| Formula | Symmetry | Case | Method | Ionization energy [eV] |
|---|---|---|---|---|
| (101) ThNF surface | Pnma, no. 62 | - | r²SCAN | 4.35 |
| (100) Be₄P₆N₁₂S surface | I4̄3m, no. 217 | - | r²SCAN | 6.50 |
| (201̄) AlLaF₆ surface | C2/m, no. 12 | - | r2SCAN+rVV10 | 9.48 |
| (100) AlBe₂CsS₄ surface | Ima2, no. 46 | - | r2SCAN+rVV10 | 3.73 |
| ZrNI | R-3m | (0001) surface | r2SCAN+rVV10 | 5.44 |
| (001) YPS₄ surface | C2/m, no. 12 | - | r2SCAN+rVV10 | 6.65 |
| (100) CdPbI₄ surface | C2/m, no. 12 | - | r2SCAN+rVV10 | 6.33 |
| (001) CuXeI surface | P4/nmm, no. 129 | - | r2SCAN+D4 | 4.88 |
| BaCN2 | I4/mcm | (112) surface | r2SCAN+rVV10 | 3.85 |
| (001) UB₂O₆ surface | C2/c, no. 15 | - | r2SCAN+rVV10 | 8.29 |
| (201̄) Ce₇N₈Te₂ surface | C2/m, no. 12 | - | r2SCAN+rVV10 | 4.17 |
| (0001) CaI₂ surface | P3̄m1, no. 164 | - | rev-vdW-DF2 | 6.77 |
| (100) Mg₂Pb₅O₁₂ surface | C2/m, no. 12 | - | r2SCAN+rVV10 | 7.42 |
| ZnMo2S7 | P-421m | (001) surface | r2SCAN+rVV10 | 6.75 |
| (101) CaBaSi surface | Pnma, no. 62 | - | r2SCAN+rVV10 | 2.42 |
| (102) CuYOSe surface | P4/nmm, no. 129 | - | r2SCAN+rVV10 | 4.01 |